{"compound": "cubic In2O3", "system": "interstitial platinum, in the energetically most favorable arrangement on its migration route", "method": "r2SCAN", "remark": "depends on the cell's size; not checked against measurements", "relaxation volume for q = +2, EF at the VBM [Å^3]": 16.0, "ΔV_rel (q = +2, EF = EC) [Å^3]": 26.8}
{"compound": "InGaZnO4", "space_group": "P2/m, monoclinic", "system": "rhenium incorporated on the gallium sublattice, row-ordered Ga/Zn, charge state +3, S = 1/2, approximate Cs symmetry", "method": "PBEsol on HSE06 geometries", "net spin magnetization summed over all Ga sites [electrons]": 0.02, "net spin magnetization summed over all In sites [electrons]": 0.02, "net spin magnetization summed over all O sites [electrons]": 0.35, "net spin magnetization summed over all Re sites [electrons]": 0.61, "net spin magnetization summed over all Zn sites [electrons]": 0.01}
{"compound": "w-Al0.67Sc0.33N:La with La at 16.7% of cation sites", "system": "film orientation (0001), +2% biaxial strain, single quasi-random Al24Sc16La8N48 supercell, mono-domain", "method": "r2SCAN+rVV10", "remark": "not checked against measurements", "elastic stiffness coefficient c11 (Voigt notation) [GPa]": 201, "elastic stiffness coefficient c12 (Voigt notation) [GPa]": 117, "elastic stiffness coefficient c13 (Voigt notation) [GPa]": 111, "elastic stiffness coefficient c33 (Voigt notation) [GPa]": 178, "elastic stiffness coefficient c44 (Voigt notation) [GPa]": 81}
{"compound": "TiN", "space_group": "Fm-3m, cubic", "system": "free-standing (100) slab, 0.64 nm thick,, thickness: 3 atomic layers, adsorbate: Cl (ordered, top side only), coverage: 5.6 atoms/nm²", "method": "PBEsol on rescaled r2SCAN geometries", "remark": "this method missed its lab check on elements' work functions", "average work function of the top and bottom surfaces [eV]": 4.29}
{"compound": "tetragonal PbTiO3", "space_group": "P4mm", "system": "interstitial Ta", "method": "r2SCAN", "remark": "the guest may have taken a host atom's site; this charge state isn't settled", "distance between Ta and its nearest neighbor O in the +5 charge state [angstrom]": 1.84, "distance between Ta and its nearest neighbor O in the +4 charge state [angstrom]": 1.84, "distance between Ta and its nearest neighbor O in the +2 charge state [angstrom]": 1.84}
{"compound": "reaction Rh(C2H4)2Cp(g) → Rh(s) + 23/4 C(s) + 13/4 CH4(g)", "method": "r2SCAN+rVV10//rev-vdW-DF2", "remark": "this method missed its lab check, putting depositions too far uphill", "reaction energy without zero-point or thermal corrections [eV]": -4.85, "reaction free energy at 200 °C with each gas at 1 bar [eV]": -6.12, "reaction free energy at 300 °C with each gas at 1 bar [eV]": -6.36, "reaction free energy at 400 °C with each gas at 1 bar [eV]": -6.59}
{"compound": "a free-standing (0001) film of 4 cation layers cut from α (corundum, R-3c) Al2O3", "system": "indexed on a 4.8 × 4.8 × 13.0 Å cell, bare", "method": "r2SCAN+rVV10", "remark": "not checked against measurements", "ECoN in cation layer 1 from the surface (mean of both sides)": 4.3, "ECoN in cation layer 2 from the surface (mean of both sides)": 5.9}
{"compound": "clean Si(001)-2×1, calculated in a cell of four dimers", "system": "reaction Ge2H6(g) → GeH3* + GeH3* (dissociative adsorption; the two halves go to facing atoms of two dimer rows) at whichever two nearby dimer atoms give the lowest path (bare Si and bare Si), 1.18 nm² cell", "method": "transition-state theory on HSE06-D3(BJ)//r2SCAN+rVV10", "remark": "r2SCAN+rVV10 missed its lab check on barriers; a spin crossing wasn't calculated; a state with two lone dangling bonds may have a lower, spin-polarized form", "base-10 logarithm of the rate constant (s⁻¹) at 800 °C, with the adsorbed state as the initial state": 10.0, "base-10 logarithm of the rate constant (s⁻¹) at 1000 °C, with the adsorbed state as the initial state": 10.4}
{"compound": "IrAl", "space_group": "Pm-3m, cubic", "system": "interstitial sulfur, in equilibrium with H2S and H2 at 1 bar each, compound phases excluded", "method": "r2SCAN+rVV10 on rescaled r2SCAN geometries", "remark": "not checked against measurements; the real crystal is probably full of vacancies, unlike this ideal one; the small cell strains the interstitial, raising its energy", "base-10 logarithm of the solid solubility of sulfur at 100 °C in atoms per matrix atom": -96.2, "base-10 logarithm of the solid solubility of sulfur at 400 °C in atoms per matrix atom": -54.3, "base-10 logarithm of the solid solubility of sulfur at 800 °C in atoms per matrix atom": -34.7}
{"compound": "an O vacancy near the interface of amorphous Al2O3 on amorphous InGaZn4O7", "system": "0.2 Å into the amorphous Al2O3 from interface 1, at a site bonded to 1 Al + 1 Ga + 2 Zn, Fermi level at the VBM of amorphous InGaZn4O7, against O2 molecules", "method": "HSE06", "remark": "one site in one model; a nearby site is lower; a lower state of another sort isn't counted; not checked against measurements", "E_f (q = +1) [eV]": 2.48}
{"compound": "periclase (MgO)", "system": "germanium incorporated on the magnesium sublattice, charge 0, atom: O with 5 Mg at 2.02 to 2.13 Å and 1 Ge at 2.23 Å, 2.2 Å from the defect", "method": "r2SCAN", "ground-state Bader charge of O [e]": -1.60, "change in O Bader charge relative to the perfect crystal [e]": 0.07}
{"compound": "gas-phase reaction VCl3(OSiMe3) → VCl3 + OSiMe3", "method": "PBE0-D3(BJ)", "remark": "not checked against measurements", "bond strength as the dissociation enthalpy at T = 298 K [kJ/mol]": 375.9, "reaction entropy ΔSr (298 K, 1 bar) [J/(mol K)]": 179}
{"compound": "gaseous NbCp(CO)3", "method": "r2SCAN-D4//ωB97X-D3(BJ)", "ET − ES [kJ/mol]": 11.9}
{"compound": "bare Mo(110)", "system": "reaction GaCl3 → GaCl2* + Cl* at a full inhibitor layer of aniline (bound by aniline → C6H6N* + ½ H2; 2.6 per nm²), less one molecule per cell,, 1.54 nm² cell", "method": "rev-vdW-DF2//r2SCAN+rVV10", "remark": "not checked against measurements; the top may be a constrained point on the way into the layer", "energy of the transition state with respect to the separated reactants [eV]": -0.32}
{"compound": "C(CH2CH3)CH2CH2CH2CHCH ring adsorbed on Ru(10-11)", "method": "RPBE//rev-vdW-DF2", "remark": "the same calculation in rev-vdW-DF2 missed its lab check", "ΔEf [CH4(g)/H2(g) reference] [eV]": 7.75}
{"compound": "gaseous HfCp(NMe2)⁺", "system": "doublet, rearranged, cation of: (cyclopentadienyl)(dimethylamido)hafnium", "method": "ωB97X-D3(BJ)", "energy of zero-point vibrations [eV]": 4.562}